Simulation summary

1. ordered Cd$_{0.5}$Zn$_{0.5}$Se$_{0.5}$Te$_{0.5}$ (#8), neutral Zn$_{\mathrm{Cd}}$, +2.25% biaxial epitaxial strain on (11$\bar{2}$0) (ordered-phase indexing), 32-atom simulation cell: DFT-PBEsol calculated width of the largest electronic gap close to E$_{F}$ 0.264 eV, calculated HOMO-LUMO energy gap ΔE$_{HL}$ 0.264 eV
2. Ga$_{3}$Al$_{3}$As$_{4}$Sb$_{2}$ (#8): DFT (r2SCAN) minimum atomic pair distance r$_{min}$ 2.460 Å
3. Pb3SSeTe (P3m1), (11-20)-oriented surface, 6.6 Å film: hybrid DFT (HSE06) calculated E$_{g}$^dir 1.401 eV
4. Ag (Fm-3m), (111) surface, 4.8 Å film: SCAN (remark: doubtful: it includes the strain energy of another functional's geometry) E$_{surf}$ 0.96 J/m²; vs experimental value: Ag (Fm-3m): mean surface energy = 1.14 J/m²
5. Ga$_{4}$AlSc$_{3}$S$_{12}$ (#146): PET-OMat-S (machine-learned potential) Θ$_{D}$ (elastic) 278.7 K
6. AgP$_{2}$BiSe$_{6}$ (#4): PET-OMat-S (machine-learned potential) heat of formation -0.16 eV atom⁻¹
7. Mg$_{7}$Li (#187): LAK D(E) averaged from about 0.4 eV below to about 0.4 eV above E$_{F}$ 0.337 states/eV per atom
8. BiSbSe$_{2}$Te (#160), ultrathin sheet, 2-layer slab: r²SCAN+D3(BJ) VBM depth below vacuum 5.58 eV
9. hexagonal GeSb$_{4}$Te$_{7}$ (#164), neutral V$_{\mathrm{Te}}$ (site 1 of 4), cell size N$_{atoms}$ = 36: rev-vdW-DF2 average outward movement of the atoms coordinating the defect site -0.163 Å, maximum displacement of a host atom from its unrelaxed position 0.177 Å
10. SnCuAg$_{2}$ (#59), (100)-oriented surface, d$_{slab}$ = 7.1 Å: DFT-PBE E$_{surf}$ 0.65 J/m²
11. NbHf$_{2}$Sc (#25): PW91 D(E) averaged from about 0.4 eV below to about 0.4 eV above E$_{F}$ 1.031 states/eV per atom
12. bcc Fe (#229), (001)-oriented surface, d$_{slab}$ = 9.9 Å: r²SCAN+rVV10 (remark: doubtful: it includes the strain energy of another functional's geometry) E$_{surf}$ 2.61 J/m²; vs experimental value: Fe (δ, Im-3m): mean surface energy = 2.22 J/m² (high temperature, printed temperature unit doubtful)
13. Ti$_{6}$C$_{5}$N (#12), S$_{\mathrm{C}}$ (site 1 of 3), on 1 of 15 sublattice sites: DFT (r2SCAN) ΔE$_{sub}$ 0.13 eV
14. Nb$_{2}$BP (#194), (11$\bar{2}$0)-oriented surface, d$_{slab}$ = 8.4 Å: DFT-PBEsol calculated band gap 0.00 eV
15. NiPt$_{2}$Fe (#47): MACE-MPA-0 (machine-learned potential) volume 13.7 Å³/atom
16. InTi$_{2}$N MAX phase, O$_{\mathrm{N}}$, on 1 of 8 sublattice sites: MACE-MPA-0 (machine-learned potential) ΔE$_{sub}$ -0.93 eV
17. ordered In$_{0.6}$Al$_{0.4}$P$_{0.2}$As$_{0.8}$ (#8), Sn$_{\mathrm{As}}$ (site 1 of 4), on 1 of 12 sublattice sites: WC (remark: doubtful: the moment doesn't fit the electron count, so bands are partly filled on this k-mesh) total spin moment m$_{s}$ of the cell 0.506 Bohr magnetons, maximum site-projected spin moment 0.051 Bohr magnetons
18. ZrHf$_{2}$S$_{6}$ (#12): PBE+D3(BJ) volume 21.6 Å³/atom
19. TaNb3 (Fm-3m), (110) surface, 11.7 Å film: WC vacuum work function 4.94 eV
20. GeSi$_{2}$N$_{4}$ (#11), neutral Si$_{\mathrm{Ge}}$, cell size N$_{atoms}$ = 28: DFT-PBEsol calculated width of the largest electronic gap close to E$_{F}$ 3.507 eV, calculated HOMO-LUMO energy gap ΔE$_{HL}$ 3.507 eV
21. GaInNSb (#160), (11$\bar{2}$0)-oriented surface, d$_{slab}$ = 7.8 Å: DFT-PBEsol VBM depth below vacuum 4.49 eV
22. SnCa$_{2}$O$_{4}$ (#55), (010)-oriented surface, d$_{slab}$ = 4.8 Å: rigid-ion Morse (force field) E$_{surf}$ 1.52 J/m²
23. ZnTi, film, in (110) orientation,, roughly 9 Å in thickness, outermost Zn sites occupied by Pd: DFT-PBEsol mean nearest-neighbour distance 2.620 Å, out-of-plane distance between the outermost atoms 6.839 Å, substituent–host nearest-neighbor distance in the film 2.586 Å
24. GaAuO$_{2}$ (#194): WC D(E) averaged from about 0.4 eV below to about 0.4 eV above E$_{F}$ 0.066 states/eV per atom
25. Sn$_{2}$TiSiO$_{8}$ (#156): SevenNet-l3i5 (machine-learned potential) volume 24.9 Å³/atom
26. ZnSnSSe (#160), ultrathin sheet, 3-layer slab: rev-vdW-DF2 (remark: doubtful) VBM depth below vacuum 5.18 eV
27. ordered HgS$_{0.5}$Se$_{0.5}$ (#156): DFT (LDA) (remark: doubtful: it includes the strain energy of another functional's geometry) heat of formation -0.16 eV atom⁻¹
28. Zr$_{3}$Si$_{3}$N$_{8}$ (#6): PET-MAD-S 1.6 (machine-learned potential) heat of formation -1.31 eV atom⁻¹
29. SiV$_{2}$MoO$_{10}$ (#81): PBE+D3(BJ) (remark: without LO-TO splitting) top zone-centre optical mode 1010 cm^-1
30. In$_{4}$BAs$_{2}$Sb$_{3}$ (#8): DFT (r2SCAN) D(E) averaged from about 0.4 eV below to about 0.4 eV above E$_{F}$ 0.075 states/eV per atom
31. Li, film, in (110) orientation,, approximately 11 Å thick: DFT (r2SCAN) vacuum work function 2.91 eV
32. Bi$_{4}$Sb$_{2}$Te$_{4}$S$_{5}$, ultrathin sheet: LAK CBM depth below vacuum 4.48 eV